r²SCAN+SOC gives orthorhombic platinum digermanide (space group Pnnm) (+1% biaxial strain parallel to (001)) an electronic density of states near the Fermi level (within about 0.2 eV) of 0.353 states/eV per atom.
optB88-vdW predicts that tetragonal CSn5 (space group I-4m2) has an electronic density of states near the Fermi level (within about 0.2 eV) of 0.337 states/eV per atom.